We ran r2SCAN+rVV10 on Rb3Pb2Br3Cl4 in Imm2 and found that its barycentre of the filled part of the Br 4p band referenced to the valence band edge Ev is -2.10 eV, its chlorine 3p occupation number per atom is 5.6 and its barycentre of the filled part of the Cl 3p band referenced to the valence band edge Ev is -2.15 eV.
We ran r2SCAN meta-GGA on the Mössbauer hyperfine parameters of 237Np in Li3CeNp2S6 in C2/m and found that its Np IS vs. NpAl2 is 20 mm/s.
When C24H30Fe4O14 in P-1 is calculated with r2SCAN+rVV10, the bulk-to-shear modulus ratio is 1.72, the P-wave velocity VP is 5.00 km/s, the vt is 2.86 km/s, the average sound velocity is 3.18 km/s, the Debye temperature is 457 K and the minimum lattice thermal conductivity κ_min is 1.4 W/(m K).
We ran r2SCAN meta-GGA on LaPd2Pt in P4/mmm and found that its resistivity–mean free path product along the worst axis is 20.2 ×10⁻¹⁶ Ω m².
When RbAgThCl6 in P-31c is calculated with r2SCAN+rVV10 shifted to the HSE06 gap, the static refractive index n(0) is 1.67, the high-frequency dielectric constant ε∞ is 2.78, the RI at 589 nm is 1.69, the Δn (long-wavelength limit) is 0.013, the 589 nm birefringence is 0.015 and the Vd is 41.
We ran r2SCAN meta-GGA on FeNp2N3 in Immm and found that its mean imaginary part of the interband dielectric function from 800 to 2500 nm is 20.
When Zr3Pt2Ga4 in C2/m is calculated with r2SCAN meta-GGA, the Fermi-level DOS including spin-orbit effects is 0.35 per eV per atom.
We ran r2SCAN meta-GGA on Y2Rh6BC in Fm-3m and found that its bulk modulus B0 is 204 GPa.
When the Mössbauer hyperfine parameters of 193Ir in Mg6Ir5Zn in Cmmm is calculated with r2SCAN meta-GGA, the ⟨δ⟩ relative to Ir metal is -0.16 mm/s.
When CrMo2Se2S4 in R3m is calculated with r2SCAN+rVV10 shifted to the HSE06 gap, the refractive index for 589 nm light polarised normal to the c axis is 4.45 and the RI at 589 nm (along c) is 3.46.
We ran r2SCAN meta-GGA on CaPtGa6 in P4/mmm and found that its first-neighbor distance r(Ga–Ga) is 2.43 angstrom, its nearest-neighbour Pt–Ga distance is 2.57 angstrom and its nearest-neighbour Ca–Ga distance is 3.26 angstrom.
When La2NiPt4As3 in P-4m2 is calculated with r2SCAN meta-GGA, the resistivity–mean free path product along the worst axis is 92.5 ×10⁻¹⁶ Ω m².
We ran r2SCAN+rVV10 on Cs2CuI8 in P-1 and found that its calculated band gap is 0.47 eV.
We ran r2SCAN meta-GGA on W2Rh9Ga in P4/mmm and found that its mean Bader effective charge QB of W is 1.15 e, its mean Bader effective charge QB of Rh is -0.33 e and its mean Bader effective charge QB of Ga is 0.64 e.
When La5Sb4S in I4/m is calculated with r2SCAN+rVV10, the density of states at the Fermi level is 0.26 per eV per atom.
We ran r2SCAN+rVV10 on C12H32O22Yb2 in P-1 and found that its bandgap pressure coefficient αP is 24.6 meV/GPa, its calculated dE_g/d ln V is -0.57 eV, its calculated hydrostatic deformation potential of the lowest direct gap (dE/d ln V) is -0.58 eV and its bulk modulus (K) is 23.3 GPa.
When CaCdP2O7 in P-1 is calculated with HSE06 hybrid DFT, the calculated direct band gap is 5.90 eV and the bandgap calculated with spin–orbit coupling (SOC) is 5.74 eV.
We ran r2SCAN meta-GGA on La2MgAu4Ge3 in P-4m2 and found that its interband contribution to ε2 at 0.5 eV is 57, its interband contribution to ε2 at 0.75 eV is 39, its interband contribution to ε2 at 1 eV is 27, its interband contribution to ε2 at 1.25 eV is 19, its interband contribution to ε2 at 1.5 eV is 17 and its interband contribution to ε2 at 2 eV is 18.
When Li5SbS4 in Immm is calculated with r2SCAN shifted to the HSE06 gap, the static refractive index n(0) is 2.54, the high-frequency dielectric constant ε∞ is 6.45, the RI at 589 nm is 2.86, the Δn (long-wavelength limit) is 0.093, the 589 nm birefringence is 0.179 and the threshold energy for direct absorption of 1 per micrometer is 2.27 eV.
When LaYTe6 in Amm2 is calculated with HSE06 hybrid DFT, the bandgap calculated with spin–orbit coupling (SOC) is 0.00 eV.
When Sr2PbSe3 in Immm is calculated with r2SCAN+rVV10, the calculated min. direct gap (incl. SOC) is 1.84 eV.
When C8H2Mn2O6 in R-3 is calculated with r2SCAN+rVV10, the modulus of the hydrogen nuclear quadrupole coupling e²Qq/h is 0.198 MHz and the highest H NQR frequency is 0.151 MHz.
When BiSc6Se4 in Cmcm is calculated with r2SCAN meta-GGA, the volume is 21.7 A^3/atom.
We ran r2SCAN+rVV10 on La4AuTe2Se in P2/m and found that its La 5d projected DOS at the Fermi level (states/eV per La atom) is 1.18, its La 4f projected DOS at the Fermi level (states/eV per La atom) is 0.14, its Au 5d projected DOS at the Fermi level (states/eV per Au atom) is 0.068, its Te 5s projected DOS at the Fermi level (states/eV per Te atom) is 0.007, its Te 5p projected DOS at the Fermi level (states/eV per Te atom) is 0.14 and its Se 4p projected DOS at the Fermi level (states/eV per Se atom) is 0.049.